DFT results

r2SCAN predicts that orthorhombic UAl (Pmma) has a magnetization M of 0.00 Bohr magnetons per atom.
r2SCAN predicts that orthorhombic AgP2O6 (Cmcm) has a magnetization M of 0.00 Bohr magnetons per atom.
r2SCAN predicts that monoclinic NaCaF4 (C2/m) has a magnetization M of 0.17 Bohr magnetons per atom.
r2SCAN gives monoclinic Nb4Cr2Ga3C3 (C2/c) a magnetization M of 0.00 Bohr magnetons per atom.
r2SCAN gives hexagonal Mg6CoSn2 (P-62m) a magnetization M of 0.00 Bohr magnetons per atom.
r2SCAN gives tetragonal TlCuMnSe2 (I-4m2) a magnetization M of 0.00 Bohr magnetons per atom.
r2SCAN predicts that orthorhombic Sc4ZnGa3 (Pmm2) has a magnetization M of 0.17 Bohr magnetons per atom.
r2SCAN predicts that tetragonal VCo5Ga2 (I4/mmm) has a magnetization M of 0.91 Bohr magnetons per atom.
r2SCAN predicts that orthorhombic Sc3RhZn (Cmcm) has a magnetization M of 0.00 Bohr magnetons per atom.
r2SCAN gives monoclinic FeCo (Cm) a magnetization M of 2.35 Bohr magnetons per atom. Experiment gives FeCo (Pm-3m) a saturation moment per atom of 2.4 μB (nearly complete atomic order).
r2SCAN predicts that monoclinic BaCaCuF7 (P21/c) has a magnetization M of 0.00 Bohr magnetons per atom.
r2SCAN predicts that orthorhombic Ti4VAl3 (Pmma) has a magnetization M of 0.00 Bohr magnetons per atom.
r²SCAN+rVV10 gives monoclinic Co2MnSe6 (C2/m) a magnetization M of 0.00 Bohr magnetons per atom.
r²SCAN+U predicts that cubic K4HgNp3O12 (Im-3m) has a magnetization M of 0.00 Bohr magnetons per atom.
r²SCAN+rVV10 gives tetragonal Cs2AuI4 (P4/mmm) a magnetization M of 0.00 Bohr magnetons per atom.
r²SCAN+U predicts that Co2Fe3Sn(PO4)6 (P1) has a magnetization M of 0.06 Bohr magnetons per atom.
r²SCAN+U gives Sr4NiO6 (R-3c) a magnetization M of 0.00 Bohr magnetons per atom.
r2SCAN predicts that tetragonal Sc5In2Sb (I4/mcm) has a magnetization M of 0.29 Bohr magnetons per atom.
r²SCAN+rVV10 predicts that monoclinic Cs3Sr2US6 (C2/m) has a magnetization M of 0.08 Bohr magnetons per atom.
r²SCAN+U predicts that trigonal FeScIrO6 (P-31c) has a magnetization M of 0.22 Bohr magnetons per atom.
r²SCAN+rVV10 gives monoclinic EuPSe3 (P21/c) a magnetization M of 1.40 Bohr magnetons per atom.
r2SCAN predicts that tetragonal Ti2CoNiIr2Al2 (P-4m2) has a magnetization M of 0.00 Bohr magnetons per atom.
r²SCAN+rVV10 predicts that tetragonal CeSbTe (P4/nmm) has a magnetization M of 0.00 Bohr magnetons per atom.
r2SCAN gives orthorhombic Ti3Pd2Zn3 (Immm) a magnetization M of 0.00 Bohr magnetons per atom.
r²SCAN+rVV10 predicts that PtVSe4 (Cm) has a magnetization M of 0.17 Bohr magnetons per atom.
r2SCAN gives monoclinic V2Ni6Ir (C2/m) a magnetization M of 0.00 Bohr magnetons per atom.
r2SCAN gives Ti10Sn6Si (P-31m) a magnetization M of 0.00 Bohr magnetons per atom.
r²SCAN+U predicts that ZnAlVO4 (Imma) has a magnetization M of 0.00 Bohr magnetons per atom.
r²SCAN+rVV10 predicts that orthorhombic Cs5TcO4F2 (Amm2) has a magnetization M of 0.00 Bohr magnetons per atom.
r²SCAN+rVV10 predicts that monoclinic C12H20N2O2 (C2/c) has a magnetization M of 0.03 Bohr magnetons per atom.
r²SCAN+U predicts that monoclinic CuAs2O6 (C2/m) has a magnetization M of 0.00 Bohr magnetons per atom.
r²SCAN+U+rVV10 gives HfVCl6 (P-31c) a magnetization M of 0.00 Bohr magnetons per atom.